Computed values

amorphous Ga-Zn oxide (Ga:Zn = 1:5) by hybrid DFT (HSE06) (remark: a learned potential made the glass) => Ga contribution to the conduction band minimum 7 %, Zn contribution to the conduction band minimum 48 %, O contribution to the conduction band minimum 45 %
amorphous oxide of gallium and zinc, metal atomic ratio 5:1 by hybrid DFT (HSE06) (remark: a learned potential made the glass) => Ga contribution to the conduction band minimum 39 %, Zn contribution to the conduction band minimum 9 %, O contribution to the conduction band minimum 53 %